Simulation summary

1. FeZn6 (space group Fm-3m), +3% biaxial strain in the (111) plane, other dimensions held: r2SCAN meta-GGA magnetic moment 0.24 μB/atom
2. titanium trichloride, 2D form, +4% uniaxial strain along the shortest lattice vector, other dimensions fixed: DFT (PBEsol) magnetic moment 0.25 μB/atom
3. Ag2MnSeO6 (space group R3), 120° spiral magnetic order: BLYP magnetic moment 0.00 μB/atom
4. AgNi2IO6 (space group R3), ε_biax = -2% in the (0001) plane: DFT (PBEsol) (remark: not the ground state) magnetic moment 0.40 μB/atom
5. Cd2FeHgTe4 (space group Pmm2), +0.75% uniaxial deformation along [010]: HISS magnetic moment 0.00 μB/atom
6. Mn3Ga4 (space group Immm): DFT (PBEsol) magnetic moment 1.06 μB/atom
7. iron chromium sulfide (space group Fd-3m), +1% uniaxial deformation along [001]: DFT (PBEsol) magnetic moment 0.29 μB/atom [observed: unstrained FeCr2S4 (spinel, Fd-3m): saturation moment per atom = 0.214 μB]
8. CrIr7 (space group Fm-3m): HSE06 hybrid DFT magnetic moment 0.14 μB/atom
9. Mn3AlTe6 (space group Pm), P = 4.5 GPa: r2SCAN meta-GGA magnetic moment 1.00 μB/atom
10. Na2OsCl6 (space group R-3), -1.5% biaxial strain in the (0001) plane: HSE06 hybrid DFT magnetic moment 0.22 μB/atom
11. Fe2Pt7 (space group P-31m), +0.5% uniaxial strain along [0001]: WC magnetic moment 0.94 μB/atom
12. HfFe4Al8 (space group I4/mmm), P = 10 GPa: DFT (PBEsol) magnetic moment 0.33 μB/atom